SiC(110) [F-43m] grown on Ca4As2O(001), fit 2
functional: r²SCAN+rVV10
interfacial work of separation: 1.00 J/m^2
shortest film–substrate distance: 2.54 Å
interfacial dipole: 1.63 eV

Im-3m W(110) on I41/amd Sn(100), fit 3
functional: r²SCAN+rVV10
interfacial work of separation: 3.01 J/m^2
shortest film–substrate distance: 2.73 Å
CPD: 1.06 eV

R-3m RbDyS2(10-14) on P-3m1 CaCd2As2(10-11)
functional: r²SCAN+rVV10
interfacial work of separation: 0.675 J/m^2
shortest film–substrate distance: 2.59 Å
interfacial dipole: -0.834 eV

Si(110) grown on NiF2(110), fit 2
functional: r²SCAN+rVV10
interfacial work of separation: 1.50 J/m^2
shortest film–substrate distance: 1.75 Å
interfacial dipole: -0.622 eV

Ag3Sn(100) grown on Cd(0001)
functional: r²SCAN+rVV10
interfacial work of separation: 1.30 J/m^2
shortest film–substrate distance: 2.99 Å
CPD: 0.799 eV

In(101) grown on MnBi(10-10)
functional: r²SCAN+rVV10
interfacial work of separation: 0.968 J/m^2
shortest film–substrate distance: 2.87 Å
CPD: -0.438 eV

P-3m1 Ba3MgNb2O9(11-20) on F-43m SiGe(110)
functional: r²SCAN+rVV10
interfacial work of separation: 1.44 J/m^2
shortest film–substrate distance: 1.71 Å
interfacial dipole: -1.87 eV

cubic ZnS(110) grown on Ba4Sb2O(001), fit 2
functional: r²SCAN+rVV10
interfacial work of separation: 0.860 J/m^2
shortest film–substrate distance: 2.46 Å
interfacial dipole: 1.42 eV

GaPO4(0001) grown on WSe2(0001)
functional: r²SCAN+rVV10
interfacial work of separation: 0.333 J/m^2
shortest film–substrate distance: 2.75 Å
interfacial dipole: 0.982 eV

Ti(0001) grown on SrIn2P2(0001)
functional: r²SCAN+rVV10
remark: this method failed a lab check: work of separation
interfacial work of separation: 2.76 J/m^2

trigonal Si3N4(10-10) grown on Ca4Sb2O(001)
functional: r²SCAN+rVV10
interfacial work of separation: 1.76 J/m^2
shortest film–substrate distance: 2.27 Å
interfacial dipole: 0.286 eV

Co2Si(001) grown on ZnTe(110)
functional: r²SCAN+rVV10
remark: this method failed a lab check: work of separation
interfacial work of separation: 1.68 J/m^2